[HSE06 hybrid DFT] monoclinic arsenic triselenide, selenium-site oxygen (O_{Se}), on the 4e site with 2 As neighbours at a mean 2.41 Å: shortest O–As bond length, q = 0 = 1.80 angstrom, O dopant offset from the lattice site at q = 0 = 0.65 angstrom